## methylated amorphous SiO2 as a model for SiOCH, with 2.8 Si–CH3 nm⁻² and 1.4 OH nm⁻², reaction C-H* + RuO4 → C-(RuO4·H)* at a full inhibitor layer of butyltrihydroxysilane (bound by Si(nBu)(OH)3 → SiC4H11O3* + H*; 2.8 per nm²), A = 1.45 nm², P = 10 Pa
transition-state theory on rev-vdW-DF2//r2SCAN+rVV10 results
remark: not checked against measurements; an unconfirmed saddle; one patch of a glass that a learned potential made; the slab may have a lower form; with estimated vibrations
log10 of the forward rate constant from the adsorbed state (s⁻¹) at 250 °C: -1.9